Simulation summary

* gaseous Hf(NMe2)3(OH), name: tris(dimethylamido)(hydroxo)hafnium: ωB97X-D3(BJ) Hirshfeld charge on the Hf atom 0.73 e, Hirshfeld charge on each dimethylamido ligand -0.16 e, Hirshfeld charge on the hydroxo ligand -0.24 e
* gas-phase reaction GaMe2Et → GaHMe2 + C2H4: PBE0-D3(BJ) (remark: the same calculation in ωB97M-V missed its lab check) activation enthalpy at 298 K (one step) 144.2 kJ/mol, activation entropy at 298 K and 1 bar (one step) -27 J/(mol K)
* Me-amd adsorbed on Al/Sc-terminated Al3Sc(111), Me-amd: N,N'-dimethylacetamidinate: rev-vdW-DF2 shortest bond from adsorbate N to surface Al 1.95 Å, shortest bond from adsorbate N to surface Sc 2.21 Å, shortest bond from adsorbate C to surface Al 2.08 Å, shortest bond from adsorbate C to surface Sc 2.45 Å, longest C-N bond length within the adsorbate 1.51 Å, C-C bond length within the adsorbate 1.53 Å
* CH2C* → CH2* + C* on Si-terminated Mo5Si3(110): r2SCAN+rVV10//rev-vdW-DF2 (remark: not checked against measurements) reaction energy (each species adsorbed separately) 0.77 eV
* InGaZnO4 [P2/m], (Al_{Ga} + Si_{Ga}) complex, Ga and Zn ordered in rows, charge +1, C1 but nearly Cs symmetry, local vibrational mode: the 6th highest of 6: r2SCAN meta-GGA (remark: may lie within the host's longitudinal optical band) share of the mode's kinetic energy (on an O 1.80 Å from the defect's Al, the higher in share of 2 such) 0.29, share of the mode's kinetic energy (on the defect's Al) 0.28, share of the mode's kinetic energy (on an O 1.80 Å from the defect's Al, the lower in share of 2 such) 0.19
* antipolar orthorhombic (Pbca) HfO2 with Cd on 9.38% of the cation sites and compensating vacancies on 4.69% of the O sites, stress-free, one quasi-random Hf29Cd3O61 cell: DFT-LDA (remark: not checked against measurements) energy relative to the polar Pca21 phase -11.7 meV per formula unit
* substoichiometric polar Pca2_1 HfO2 with uncompensated oxygen vacancies occupying 4.69% of the O sublattice, zero stress, Hf32O61 supercell, single domain, axis 1 ∥ long axis, axis 3 ∥ P (fluorite reference): HSE06 hybrid DFT (remark: not checked against measurements) elastic constant C44 98 GPa, elastic constant C55 92 GPa, elastic constant C66 135 GPa
* YPtIn [P-62m], after r2SCAN structural relaxation: HSE06 + Boltzmann transport with a constant mean free path (remark: the same calculation in r2SCAN missed its lab check; so anisotropic that a polycrystal's value can lie far from the mean) apparent carrier density from the size of the mean Hall coefficient at 295 K 1.38 ×10²² cm⁻³, Hall mobility at 295 K per nm of mean free path 3.02 cm²/(V s)
* free pair of neutral boron and barium atoms, CM-frame energies, classical scattering off the repulsive wall of the lowest electronic state found: scalar-relativistic CCSD(T) (remark: not checked against measurements) momentum-transfer cross section (at 100 eV) 3.04 Å², momentum-transfer cross section (at 300 eV) 1.63 Å², momentum-transfer cross section (at 1000 eV) 0.739 Å², momentum-transfer cross section (at 3000 eV) 0.310 Å²
* C at the Σ11 (332)[1-10] symmetric tilt grain boundary in bcc Mo, substituting on the most compressed Mo site, one solute atom per 0.93 nm²: r2SCAN meta-GGA (remark: this method missed its lab check; the solute relaxes over 1 Å off that site) segregation energy from an interstitial site in bulk Mo (negative if bound) -0.15 eV
* bare TiN(100) surface, N atom (bonded to N, and to Ti of the surface) of intact adsorbed N2, adsorbate coverage of 0.86 per nm²: r2SCAN on r2SCAN+rVV10 geometries Bader charge of N (ground state) -0.39 e, Bader charge of N (with the core hole, counting its charge) -0.85 e, adsorbate's gain of Bader electrons with the core hole (which overstates the charge transfer) 1.09
* amorphous sp²-bonded BN, one H2 molecule, at one cell's bottleneck, in a ring of 8 B and 8 N atoms, centred 2.03 Å from the nearest atom of the undisturbed glass, closest contact H to B 2.16 Å: rev-vdW-DF2 on r2SCAN+rVV10 geometries (remark: not checked against measurements; the glass is a bond-switching model; for the intact gas, which may also react with the glass) barrier to permeation (highest point of the easiest path through the glass, relative to the free gas) 0.55 eV, barrier to diffusion (highest point of the easiest path through the glass, relative to the lowest site) 0.67 eV
* amorphous SiO2 surface bearing 4.1 Si-CH3 groups per square nanometer, etch step (*O)3Si(CH3) + HCl(g) → (*O)2SiCl(CH3) + *OH (HCl breaking the Si-O back bond), Si site, reactant r(Si-O) = 1.62, 1.64, 1.67 Å and r(Si-C) = 1.85 Å, rupture of the 1.62 Å bond, A_cell = 1.45 nm²: r2SCAN+rVV10 (remark: not checked against measurements; one patch of a glass that a learned potential made; one site of one small amorphous model) adsorption energy before reaction (negative if bound) -0.32 eV, reaction energy (from the separated reactants to the product, at the best site found) -1.59 eV
* amorphous InGaZnO_x (In/Ga/Zn molar ratio 2/1/1), In atom (bonded to 5 O; 3.64 Å from the defect) at interstitial H (charge +1; as a hydroxyl; nearest metals Zn at 2.5 Å, Ga at 2.5 Å, In at 2.6 Å, Ga at 2.7 Å and In at 2.8 Å): HSE06 on r2SCAN geometries (remark: such values missed their lab check, which had only other elements; a learned potential made the glass) quadrupole coupling C_Q of ¹¹⁵In -197 MHz
* gaseous MoF(OH)⁻, sextet, anion of: fluoro(hydroxo)molybdenum: ωB97X-D3(BJ) (remark: a ground state's spin is unsure) zero-point energy 0.345 eV
* C-for-Si substitution in the near-interface region of SiO2 on polar-oriented 4H-SiC, 0.8 Å into the 4H-SiC from interface 1, the Si face, (0001), of 4H-SiC against SiO2, at a site bonded to 3 C + 1 O: HSE06 hybrid DFT (remark: one site in one model; a metastable level; includes a wider rearrangement of the stack; its depth differs with its charge; this method missed its lab check) transition level above valence band of 4H-SiC (+2/+1) 0.84 eV, transition level below conduction band of 4H-SiC (+2/+1) 2.30 eV, transition level above valence band of amorphous SiO2 (+2/+1) 3.01 eV, transition level below conduction band of amorphous SiO2 (+2/+1) 4.46 eV, transition level above valence band of 4H-SiC (+1/0) 0.16 eV, transition level below conduction band of 4H-SiC (+1/0) 2.98 eV